When titanium at the scandium position (Ti_{Sc}) (next to 3 In, 3 Sb and 2 Sc) in Sc10In3Sb3 (space group #189) (substituted fraction x = 1/20) is calculated with DFT-LDA, the density of states within about 0.4 eV of the Fermi energy is 0.903 states/eV per atom, the net μ_spin per cell is 0.005 μ_B and the largest single-site spin moment (m_max) is 0.004 μ_B.
We ran r²SCAN on bismuth at the silicon position (Bi_{Si}) in Sc6PdSi2 (space group #157) (substituted fraction x = 1/6) (remark: doubtful: the cells may differ in a second way, such as a distortion that only some of them made, so their differences needn't come from the stated change) and found that its density of states within about 0.4 eV of the Fermi energy is 1.089 states/eV per atom.
We ran r²SCAN on a neutral platinum interstitial (Pt_{i}) in SrZr2Pt2 (space group #139) (calculated in a cell of 25 atoms) and found that its density of states within about 0.4 eV of the Fermi energy is 0.530 states/eV per atom.
When V6FeIr (space group #200) is calculated with GGA-PBEsol, the density of states within about 0.4 eV of the Fermi energy is 0.794 states/eV per atom, the GH is 122.1 GPa, the isotropic Young's modulus in the Voigt–Reuss–Hill (VRH) scheme is 314.5 GPa, the single-crystal elastic constant C11 is 466.7 GPa, the single-crystal elastic constant C12 is 136.9 GPa and the single-crystal elastic constant C44 is 99.75 GPa.